Computed values

r2SCAN+rVV10 gives polar orthorhombic (Pca21) HfO$_2$ with Ca on 6.25% of the cation sites and compensating vacancies on 3.12% of the O sites ((001) film with ε$_{xx}$ = ε$_{yy}$ = 0% in the film plane, one Hf$_{30}$Ca$_2$O$_{62}$ SQS supercell, homogeneous reversal via space group Pbcm, O atoms traversing the cation planes) an average anion displacement during polarization switching, measured against the cations of 0.696 Å and a path-averaged Z* per anion of -2.00 e. r2SCAN+rVV10 predicts that wurtzite ZnO with Hf on 2.08% of the cation sites and compensating vacancies on 2.08% of the cation sites (stress-free, one quasi-random Zn46HfO48 cell, uniform polarization reversal through the layered hexagonal structure) has an average anion displacement during polarization switching, measured against the cations of 1.180 Å and a path-averaged Z* per anion of -1.99 e. r2SCAN+rVV10 gives Ce-doped wurtzite ZnO with Ce on 2.08% of cation sites and charge-compensating vacancies on 2.08% of cation sites (fully relaxed, one Zn$_{46}$CeO$_{48}$ SQS, uniform switching through the layered hexagonal (P6_3/mmc) structure) an average anion displacement during polarization switching, measured against the cations of 1.293 Å and a path-averaged Z* per anion of -2.00 e. r2SCAN+rVV10 gives the polar Pca2₁ phase of HfO$_2$ with 6.25 cat.% La and 6.25 cat.% V (stress-free cell, one SQS of composition Hf$_{28}$La$_2$V$_2$O$_{64}$, uniform +P to -P reversal, polar ↔ spacer layers) an average anion displacement during polarization switching, measured against the cations of 0.476 Å and a path-averaged Z* per anion of -1.94 e. r2SCAN+rVV10 predicts that wurtzite AlN with Ca on 16.7% of the cation sites and Si on 16.7% of the cation sites ((0001) film at +1% biaxial strain, one quasi-random Al32Ca8Si8N48 cell, uniform polarization reversal through the layered hexagonal structure) has an average anion displacement during polarization switching, measured against the cations of 1.142 Å and a path-averaged Z* per anion of -3.03 e. r2SCAN+rVV10 gives polar orthorhombic (Pca21) ZrO2 with Ce on 12.5% of the cation sites ((111) film at -2% biaxial strain, one quasi-random Zr28Ce4O64 cell, uniform polarization reversal with the polar and spacer layers swapping roles) an average anion displacement during polarization switching, measured against the cations of 0.530 Å and a path-averaged Z* per anion of -1.97 e. r2SCAN+rVV10 gives polar orthorhombic (Pca21) HfO$_2$ with Ag on 6.25% of the cation sites and compensating vacancies on 4.69% of the O sites (stress-free, single Hf$_{30}$Ag$_2$O$_{61}$ special quasirandom structure, collective polarization reversal through the Pbcm intermediate with oxygen crossing the cation planes) an average anion displacement during polarization switching, measured against the cations of 0.712 Å and a path-averaged Z* per anion of -1.99 e. r2SCAN+rVV10 gives AlN (wurtzite), Zn content 16.7% and Si content 16.7% of cation sites ((0001)-oriented film at +1% epitaxial strain, biaxial, one Al$_{32}$Zn$_8$Si$_8$N$_{48}$ special quasirandom structure, uniform switching through the hexagonal layered (h-BN-type) phase) an average anion displacement during polarization switching, measured against the cations of 1.174 Å and a path-averaged Z* per anion of -3.00 e. r2SCAN+rVV10 predicts that the polar Pca2₁ phase of ZrO$_2$ with 6.25 cat.% Sr and 12.5 cat.% Ta (stress-free, single Zr$_{26}$Ta$_4$Sr$_2$O$_{64}$ special quasirandom structure, collective polarization reversal through the Pbcm intermediate with oxygen crossing the cation planes) has an average anion displacement during polarization switching, measured against the cations of 0.781 Å and a path-averaged Z* per anion of -2.00 e. r2SCAN+rVV10 gives polar orthorhombic (Pca21) HfO$_2$ with Er on 6.25% of the cation sites and compensating vacancies on 1.56% of the O sites ((111)-oriented film at +2% epitaxial strain, biaxial, one Hf$_{30}$Er$_2$O$_{63}$ special quasirandom structure, uniform switching in which polar layers become spacers and vice versa) an average anion displacement during polarization switching, measured against the cations of 0.483 Å and a path-averaged Z* per anion of -1.93 e. r2SCAN+rVV10 gives wurtzite AlN with Sr on 12.5% of the cation sites and Hf on 12.5% of the cation sites (stress-free, one quasi-random Al36Sr6Hf6N48 cell, uniform polarization reversal through the layered hexagonal structure) an average anion displacement during polarization switching, measured against the cations of 1.172 Å and a path-averaged Z* per anion of -3.01 e. r2SCAN+rVV10 gives polar orthorhombic (Pca21) ZrO$_2$ with Sc on 12.5% of the cation sites and compensating vacancies on 3.12% of the O sites ((001) thin film, in-plane biaxial strain 0%, one Zr$_{28}$Sc$_4$O$_{62}$ quasirandom supercell, homogeneous ferroelectric switching with the path passing through the tetragonal polymorph) an average anion displacement during polarization switching, measured against the cations of 0.442 Å and a path-averaged Z* per anion of -1.98 e. r2SCAN+rVV10 predicts that polar orthorhombic (Pca21) Hf0.5Zr0.5O2 with Sn on 6.25% of the cation sites ((001) film at -2% biaxial strain, one quasi-random Hf15Zr15Sn2O64 cell, uniform polarization reversal with oxygen crossing the cation planes, through Pbcm) has an average anion displacement during polarization switching, measured against the cations of 0.684 Å and a path-averaged Z* per anion of -1.98 e. r2SCAN+rVV10 predicts that polar orthorhombic (Pca21) HfO$_2$ with Ti on 6.25% of the cation sites ((001) thin film, in-plane biaxial strain 0%, one Hf$_{30}$Ti$_2$O$_{64}$ quasirandom supercell, homogeneous ferroelectric switching with the path passing through the tetragonal polymorph) has an average anion displacement during polarization switching, measured against the cations of 0.567 Å and a path-averaged Z* per anion of -1.95 e. r2SCAN+rVV10 gives polar orthorhombic Hf$_{0.5}$Zr$_{0.5}$O$_2$ whose cation sites are 3.12% Al and 3.12% Gd, with 1.56% of the O sites vacant to compensate (stress-free, single Hf$_{15}$Zr$_{15}$AlGdO$_{63}$ special quasirandom structure, collective polarization reversal through the Pbcm intermediate with oxygen crossing the cation planes) an average anion displacement during polarization switching, measured against the cations of 0.744 Å and a path-averaged Z* per anion of -2.01 e. r2SCAN+rVV10 gives GaN (wurtzite), Zn content 8.33% and Si content 8.33% of cation sites ((0001)-oriented film at +2% epitaxial strain, biaxial, one Ga$_{40}$Zn$_4$Si$_4$N$_{48}$ special quasirandom structure, uniform switching through the hexagonal layered (h-BN-type) phase) an average anion displacement during polarization switching, measured against the cations of 1.210 Å and a path-averaged Z* per anion of -3.04 e. r2SCAN+rVV10 gives polar Pca2₁ Hf$_{0.5}$Zr$_{0.5}$O$_2$ with cation-site Y and anion-site H fractions of 3.12% and 1.56% respectively (stress-free cell, one SQS of composition Zr$_{16}$Hf$_{15}$YO$_{63}$H, uniform +P to -P reversal, polar ↔ spacer layers) an average anion displacement during polarization switching, measured against the cations of 0.565 Å and a path-averaged Z* per anion of -1.94 e. r2SCAN+rVV10 gives polar orthorhombic (Pca21) HfO2 with Mg on 3.12% of the cation sites and Nb on 6.25% of the cation sites (stress-free, one quasi-random Hf29Nb2MgO64 cell, uniform polarization reversal through the tetragonal structure) an average anion displacement during polarization switching, measured against the cations of 0.566 Å and a path-averaged Z* per anion of -1.96 e. r2SCAN+rVV10 gives FE o-phase ZrO$_2$ (Pca2_1) containing clusters of adjacent substitutional Al atoms (12.5% of cations) and compensating O vacancies (3.12% of O sites) (Pbcm-mediated uniform switching, O displaced through the metal planes, Zr$_{28}$Al$_4$O$_{62}$ supercell, no external stress) an average anion displacement during polarization switching, measured against the cations of 0.865 Å and a path-averaged Z* per anion of -2.03 e.